Calculated properties

* Si(nPr)(OMe)3 adsorbed on bare Ru(0001), molecular adsorbate, areal density 0.63 nm⁻²: vdW-DF2 length of the shortest adsorbate-to-surface O-Ru bond 2.43 Å
* amorphous HfO2 with 6.7 OH per nm², reaction O-H* + HfCl4 → O-HfCl3* + HCl at a full inhibitor layer of (dimethylamino)trimethylsilane (bound by SiMe3(NMe2) + H* → SiC3H9* + C2H7N; 2.5 per nm²), less one molecule per cell,, 1.19 nm² cell: HSE06-D3(BJ)//r2SCAN+rVV10 (remark: not checked against measurements; from a constrained structure, not a true saddle; one patch of a glass that a learned potential made; the products lie above the transition state) transition-state energy relative to the separated reactants -1.20 eV, ΔE_TS, inhibited minus uninhibited surface, each at its best site 0.57 eV
* gas-phase reaction HfHCl3 → HfCl3 + H: r2SCAN-D4//PBE0-D3(BJ) (remark: not checked against measurements) bond dissociation energy at 298 K (as an enthalpy) 309.4 kJ/mol
* α-cristobalite SiO2 (101) with silanol number α_OH = 4.9 nm⁻² (single silanols), surface O atom (bonded to H and Si, and to Ga of the adsorbate; donating an H bond to O; level with the adsorbate-free surface's top heavy atom) beside intact adsorbed GaF3, θ = 0.61 nm⁻²: r2SCAN+rVV10 O–H bond length 0.98 Å, O–Si bond length 1.69 Å, d(O–Ga_ads) 1.97 Å, length of the hydrogen bond donated to oxygen, measured between H and the acceptor 2.15 Å
* elemental silver in Fm-3m, #225, freestanding 0.62 nm (100) film, d = 3 ML, current parallel to [001], T = 300 K: DFT-r2SCAN (remark: not checked against measurements) Sharvin conductance per width G_Sh/W at a Fermi-level offset of -0.2 eV 6.55 G₀/nm, Sharvin conductance per width G_Sh/W at a Fermi-level offset of -0.1 eV 6.95 G₀/nm, Sharvin conductance per width G_Sh/W at a Fermi-level offset of +0.1 eV 7.45 G₀/nm, Sharvin conductance per width G_Sh/W at a Fermi-level offset of +0.2 eV 7.70 G₀/nm
* the gas-phase dissociative ionization e⁻ + COF2 → CF2 + O⁺ + 2 e⁻: CCSD(T)//ωB97X-D3(BJ) (remark: not checked against measurements) thermochemical onset at 0 K 20.20 eV
* Ge(110), with one H on each top Ge atom, etch step (*Ge)(*GeH)2GeH + HF(g) + NH3(g) → (*Ge)(*GeH)2GeF + H2(g) + NH3(g) (HF replacing H, with NH3 as the proton's relay), 1.36 nm² cell: transition-state theory on RPBE//r2SCAN+rVV10 (remark: r2SCAN+rVV10 missed its lab check on barriers) log10 of the elementary-step rate constant in s⁻¹ from the adsorbed state at T = 25 °C -14.3, log10 of the elementary-step rate constant in s⁻¹ from the adsorbed state at T = 250 °C -3.2, log10 of the elementary-step rate constant in s⁻¹ from the adsorbed state at T = 600 °C 2.7
* gas-phase reaction InH2(NEtMe) → InH(NEtMe) + H: a collision-limit estimate on r2SCAN-D4//PBE0-D3(BJ) (remark: not checked against measurements) maximum possible log10 k∞ at 200 °C, k∞ in s⁻¹ -14.9, maximum possible log10 k∞ at 300 °C, k∞ in s⁻¹ -9.4, maximum possible log10 k∞ at 400 °C, k∞ in s⁻¹ -5.5
* amorphous In-Ga-Zn-O (In:Ga:Zn = 4:2:3), Zn atom (bonded to 5 O; to 4 O without the defect; 2.48 Å from the defect) at interstitial H (charge +1; as a hydroxyl; nearest metals Zn at 2.5 Å, Zn at 2.5 Å, In at 2.5 Å, Ga at 2.8 Å and Ga at 2.8 Å): HSE06 on r2SCAN geometries (remark: such values missed their lab check; a learned potential made the glass) nuclear quadrupole coupling constant C_Q of ⁶⁷Zn 31.0 MHz
* C54 titanium disilicide, vacancy-assisted diffusion of substitutional B on Si sites, path: the lowest for long-range travel along one line: RPBE (remark: a rival form or path lies close; not checked against measurements) minimum eigenvalue of ΔP_ij = P_ij(saddle) − ⟨P_ij(ground state)⟩, averaged over orientations, P being the elastic dipole tensor (positive for expansion) -2.3 eV, middle eigenvalue of ΔP = P_saddle − ⟨P_ground state⟩, with ⟨ ⟩ the average over orientations (positive for lattice expansion) 0.0 eV, ΔP_max, largest principal elastic dipole of the transition state after subtracting the orientation-averaged ground-state dipole (positive for dilatation of the crystal) 1.5 eV
* gaseous CoCp, name: (cyclopentadienyl)cobalt: B2GP-PLYP-D3(BJ)//ωB97X-D3(BJ) (remark: not checked against measurements; a structure keeps a stray imaginary mode) electron affinity E(optimized neutral) − E(optimized anion) 0.78 eV, vertical detachment energy (VDE) of the anion 0.79 eV
* Ge-Ge bond cleavage in GeH(GeH3)(OH)-GeH3 (a cluster model of germanium) by HF2⁻ in aqueous solution, 1 M etchant, 3 more waters treated explicitly, associative channel, distinct from the lowest-lying path found: ωB97M-V/C-PCM//B3LYP-D4 (remark: this method missed its lab check; rough, as a constrained structure stands in for a saddle; ωB97M-V's barriers for Ge and SiGe are far above those from measured etch rates) ΔG‡(25 °C, largest rise from reactants or any earlier minimum) 121.1 kJ/mol
* reaction OsO3F2(g) + e⁻ → OsO3F⁻(g) + F(g): B2GP-PLYP-D3(BJ)//ωB97X-D3(BJ) (remark: not checked against measurements) thermochemical onset at 0 K 0.22 eV
* rutile titania, V_O defect, charge +2, atom: Ti with 5 O at 1.78 to 1.93 Å, 2.3 Å from the defect: DFT-r2SCAN net Bader charge on Ti in the ground state 2.27 e, change in Ti Bader charge relative to the perfect crystal -0.07 e
* non-crystalline Si3N4 functionalized with NH2 at 4.3 groups/nm² and NH at 4.3 groups/nm², C atom (bonded to 3 H and O; one of 4 alike) of intact adsorbed Hf(OMe)4, θ = 0.86 nm⁻²: r2SCAN on r2SCAN+rVV10 geometries (remark: one small patch, and a learned potential made the glass; the surface is metastable, as it has a lower form) C Bader charge (ground state) 0.51 e, net Bader charge of the core-ionized carbon atom, core-hole charge included -0.58 e, Bader electron gain ΔN of the adsorbate in response to core ionization (overestimates the transferred charge) 0.14, highest minus lowest initial-state C 1s core-level shift (CLS) among like atoms 0.24 eV
* reaction of H3PO4(aq) with the silicon nitride model cage Si4(NH)6 that breaks the Si–N bond of Si(OH)-NH at one corner (remaining corners terminated with H), 3 additional explicit water molecules, 1 M etchant, direct pathway without an adduct, not the lowest path found: r2SCAN-D4/SMD//B3LYP-D4 (remark: this method missed its lab check; ωB97M-V's Si-N barriers are far below those from measured etch rates) ΔG‡(25 °C, largest rise from reactants or any earlier minimum) 29.2 kJ/mol
* Ta(CH3O)2 adsorbed on the Al-terminated Al3Ta(110) surface: RPBE//rev-vdW-DF2 (remark: the same calculation in rev-vdW-DF2 missed its lab check) energy of formation from Ta(s), CH4(g), H2O(g) and H2(g) 1.53 eV
* SiMe3(OH) adsorbed on fluorinated α-Al2O3(0001), with 15.3 bridging F per nm², molecular adsorbate, areal density 0.73 nm⁻²: r2SCAN+rVV10 surface deformation energy 0.02 eV, adsorbate preparation energy 0.00 eV, ΔE_int of the deformed adsorbate and slab -0.39 eV, E_ads,nl (nonlocal dispersion part of the adsorption energy) -0.25 eV
* interstitial H in amorphous In2O3, charge +1, as a hydroxyl whose O is bonded to In at 2.18 Å, In at 2.18 Å, In at 2.57 Å, with the next O 2.4 Å from H: DFT-r2SCAN (remark: a learned potential made the glass; this method's wavenumbers just missed their lab check) harmonic vibrational frequency of the O-H stretch 3694 cm-1, d(O–H) 0.970 Å, Bader charge on H 0.58 e
* zinc blende SiGe, N_Si defect, an ordered alloy, charge 0, spin 1/2, about Td symmetry, nucleus: Ge with 1 N at 2.13 Å and 3 Si at 2.44 Å, with the most spin, mean of 4 alike: DFT-HSE06 spin-up minus spin-down electron count in the atom's Voronoi cell 0.096 electrons, integrated s spin density inside the atomic PAW sphere 0.011 electrons, net p-electron spin within the atom's projector augmented-wave sphere 0.035 electrons, N_d↑ − N_d↓ in the atom's PAW sphere 0.002 electrons
* the 180° domain wall on (31-40) in wurtzite AlN, an IDB* with a kink every 3½ cells, whose step moves those kinks, at -2% biaxial strain across the polar axis: DFT-r2SCAN (remark: not checked against measurements) areal energy density of the domain wall 298.2 mJ/m², ΔE‡ for a one-step displacement of the whole domain wall, per wall area 181.0 mJ/m², polarization change from one side of the DW to the other 288.5 μC/cm2
* H-terminated Si(001)-(2×1) except at the reaction site, reaction SiH3CH3(g) → SiH2CH3* + H* (dissociative adsorption) at neighbouring atoms of two dimers in one row (bare Si and bare Si), in-plane supercell area 2.36 nm²: HSE06-D3(BJ)//r2SCAN+rVV10 (remark: r2SCAN+rVV10 missed its lab check on barriers) energy barrier measured from the adsorbed state 0.14 eV, transition-state energy relative to the separated reactants -0.30 eV, activation energy of the reverse reaction 2.34 eV, effective energy barrier (largest climb from any state to any later state on the path) 0.14 eV
* bare Cu(111) surface, reaction HfCp(NMe2)3 → C11H22HfN3* + H* (by C-H scission; HfCp(NMe2)3 = (cyclopentadienyl)tris(dimethylamido)hafnium) at a full inhibitor layer of hexafluoroacetylacetone (enol) (bound by Hhfac → C5HO2F6* + ½ H2; 2.7 per nm²), in-plane cell area 1.48 nm²: rev-vdW-DF2//r2SCAN+rVV10 (remark: not checked against measurements; a product has no bond to the surface, and might desorb; the inhibitors move aside, over an unknown barrier) adsorbed-product state energy with respect to the isolated reactants -0.28 eV
* third intermediate in the aqueous cleavage of the Ge-O bond of Ge(OH)3-OH by HF, 3 further explicit waters, etchant at 1 mol/L, associative path; at this point: adduct: B3LYP-D4/C-PCM Ge–O distance to the leaving group 1.973 Å, internuclear separation R(Ge–F) of the new bond 1.854 Å, new bond–leaving group bond angle 178 °
* gaseous MoF4(OH): ωB97M-V//PBE0-D3(BJ) ground-spin-state multiplicity 2
* bare Mo(110) surface, reaction Ru(EtCp)2 → Ru(EtCp)* + EtCp* (Ru(EtCp)2 = bis(ethylcyclopentadienyl)ruthenium) at a full inhibitor layer of butanethiol (bound by BuSH → C4H9S* + ½ H2; 5.9 per nm²), less one molecule per cell,, 10 Pa gas pressure, 1.54 nm² cell: transition-state theory on rev-vdW-DF2//r2SCAN+rVV10 (remark: not checked against measurements; from a constrained structure, not a true saddle; the inhibitors move aside, over an unknown barrier; the top may be a constrained point on the way into the layer; with estimated vibrations) log k (base 10, k in s⁻¹) for the surface reaction from the adsorbed state at 250 °C -17.8
* BaHg intermetallic in Pm-3m, #221, structure optimized with r2SCAN: HSE06 + Boltzmann transport with a constant mean free path (remark: not checked against measurements) transverse ordinary magnetoresistance Δρ/ρ_0 (three-axis mean, B × mean free path = 100 T·nm) 0.39 %, transverse ordinary magnetoresistance Δρ/ρ_0 (three-axis mean, B × mean free path = 1000 T·nm) 24 %, relative resistivity change from orbital motion in a longitudinal magnetic field, averaged over three axes at Bℓ = 100 T nm 0.057 %, relative resistivity change from orbital motion in a longitudinal magnetic field, averaged over three axes at Bℓ = 1000 T nm 2.3 %
* amorphous In-Ga-Zn oxide (In:Ga:Zn = 1:3:2), O atom (bonded to 2 Ga and 1 Zn; 2.86 Å from the defect) at an O vacancy holding two H (charge +2; as one H on metal and a hydroxyl; the missing O was bonded to 2 Ga and 1 Zn; nearest metals Ga at 1.9 Å, Ga at 2.0 Å, Zn at 2.9 Å, Ga at 3.3 Å and Ga at 3.3 Å): LAK on r2SCAN geometries (remark: such values missed their lab check; a learned potential made the glass) C_Q(¹⁷O) 4.88 MHz
* substitutional W at a lattice site 4.6 Å below the stepped Ir(211) surface: rev-vdW-DF2 height of W relative to the top atomic plane of the clean surface -4.58 Å, shift of W from its lattice site 0.02 Å, W–Ir nearest-neighbour distance 2.70 Å, W Bader charge 1.18 e, maximal displacement magnitude among host atoms 0.04 Å
* clean ruthenium (0001) versus OH-terminated amorphous TiO2 (4.1 OH/nm²), initial uptake of bis(ethylcyclopentadienyl)ruthenium with no inhibitor, at 10 Pa precursor: transition-state theory on r2SCAN+rVV10 (no better than guessing on published processes) (remark: this method missed its lab check on sticking probabilities; first steps on ideal surfaces, not a film's selectivity; one patch of a glass that a learned potential made; this approach missed its lab check on selectivity; uptake on Ru(0001) may be too high) log10 of the uptake rate ratio of Ru(0001) to TiO2 at 250 °C 11.3, log10 of the uptake rate ratio of Ru(0001) to TiO2 at 350 °C 9.8
* V_O near the a-Al2O3/a-InGaZnO4 interface, within a-Al2O3, 4.2 Å beyond interface 2, first shell of 3 Al: TASK (remark: one site in one model; shallow levels aren't counted; a lower structure may be missing) charge state stable throughout the band gap of amorphous InGaZnO4 2 e
* amorphous InGaZnO4 (cooled at 3 K/ps), O atom (bonded to 1 In and 3 Zn; 3.05 Å from the defect) at an O vacancy (charge +2; the missing O was bonded to 1 In and 2 Ga; nearest metals Ga at 2.4 Å, Zn at 2.7 Å, Ga at 2.7 Å, In at 2.8 Å and Zn at 2.8 Å): DFT-r2SCAN (remark: such values missed their lab check; a learned potential made the glass; the sign means little, as η is near 1) C_Q(¹⁷O) -3.36 MHz, EFG asymmetry parameter η 0.95